Computed values

Q: What does DFT-r2SCAN give for Zr2Ru5Si3 in R-3m?
A: The density ρ is 9.00 g/cm3, the formation energy with respect to competing phases is 34 meV per atom and the atomization energy per atom is 6.44 eV/atom.

Q: What does DFT-r2SCAN give for Hf2VAl3 in R-3m, No. 166?
A: The density ρ is 7.80 g/cm3, the formation energy with respect to competing phases is -39 meV per atom, the atomization energy per atom is 5.18 eV/atom and the density of states at the Fermi energy is 0.26 per eV per atom.

Task: estimate the DFT-r2SCAN result for Y2Ge2O7 (yttrium digermanate) in P21/m, No. 11.
Answer: density ρ 4.79 g/cm3, formation energy with respect to competing phases 43 meV per atom and atomization energy per atom 6.07 eV/atom

Task: estimate the r2SCAN+rVV10 result for orthorhombic potassium magnesium trichloride.
Answer: density ρ 2.39 g/cm3, formation energy with respect to competing phases 10 meV per atom and atomization energy per atom 3.62 eV/atom
As measured, it has a density of 2.34 g/cm³ (orthorhombic perovskite, single crystal, direct density measurement).

Task: estimate the DFT-r2SCAN result for BaAuGa in P213, No. 198.
Answer: density ρ 7.93 g/cm3, formation energy with respect to competing phases -42 meV per atom, atomization energy per atom 3.50 eV/atom and density of states at the Fermi energy 0.23 per eV per atom

Task: estimate the DFT-r2SCAN result for Y3Pd2In3 in Cmcm.
Answer: density ρ 7.22 g/cm3, formation energy with respect to competing phases 79 meV per atom, atomization energy per atom 4.23 eV/atom and density of states at the Fermi energy 0.76 per eV per atom

Q: What does DFT-r2SCAN give for Mg2GaAsN4 in Pmn21, No. 31?
A: The density ρ is 4.40 g/cm3, the formation energy with respect to competing phases is 14 meV per atom and the atomization energy per atom is 4.18 eV/atom.

Q: What does DFT-r2SCAN give for Bi3SbO7 in P-1, No. 2?
A: The density ρ is 8.65 g/cm3, the formation energy with respect to competing phases is -13 meV per atom and the atomization energy per atom is 4.09 eV/atom.

Task: estimate the DFT-PBEsol result for Zr5NbC5 in C2/m.
Answer: density ρ 6.83 g/cm3, formation energy with respect to competing phases 56 meV per atom and density of states at the Fermi energy 0.30 per eV per atom

Task: estimate the DFT-r2SCAN result for Ta3Sn in Fm-3m.
Answer: density ρ 14.79 g/cm3, formation energy with respect to competing phases 232 meV per atom, atomization energy per atom 6.63 eV/atom and density of states at the Fermi energy 1.10 per eV per atom

Task: estimate the r2SCAN+rVV10 result for CsTaN2 in I-42d, No. 122.
Answer: density ρ 6.79 g/cm3, formation energy with respect to competing phases -255 meV per atom and atomization energy per atom 5.85 eV/atom

Q: What does r2SCAN+rVV10 give for PbTi4(PO4)6 in R-3?
A: The density ρ is 3.59 g/cm3, the formation energy with respect to competing phases is -12 meV per atom and the atomization energy per atom is 5.96 eV/atom.

Q: What does DFT-r2SCAN give for UHf4C5 in R-3m?
A: The density ρ is 12.88 g/cm3, the formation energy with respect to competing phases is 10 meV per atom, the atomization energy per atom is 7.81 eV/atom and the density of states at the Fermi energy is 0.24 per eV per atom.

Q: What does DFT-r2SCAN give for La32Ni24Rh8H in Fmm2, No. 42 (no spin)?
A: The density ρ is 7.51 g/cm3, the atomization energy per atom is 4.76 eV/atom and the density of states at the Fermi energy is 0.689 per eV per atom.

Task: estimate the r2SCAN+rVV10 result for Ag2PdP2O7 in C2/c, No. 15.
Answer: density ρ 5.21 g/cm3, formation energy with respect to competing phases -16 meV per atom and atomization energy per atom 4.70 eV/atom

Task: estimate the DFT-r2SCAN result for NbNi4 in I4/m.
Answer: density ρ 9.26 g/cm3, formation energy with respect to competing phases 54 meV per atom, atomization energy per atom 5.18 eV/atom and density of states at the Fermi energy 1.13 per eV per atom